DFT results

| Crystal | System | Theory | Remark | Shortest Co–X distance (X = any atom) [Å] |
|---|---|---|---|---|
| excess Co atom dissolved in OSG (SiCOH) with 1 methyl : 3 Si | charge state q = +1, lowest-energy site per supercell, averaged over supercells | r2SCAN | this method missed its lab check; the glass is a bond-switching model | 2.05 |
| an extra Co atom in amorphous SiO2 of low density | charge +2, mean over cells' lowest sites | r2SCAN | this method missed its lab check; the glass is a bond-switching model | 2.01 |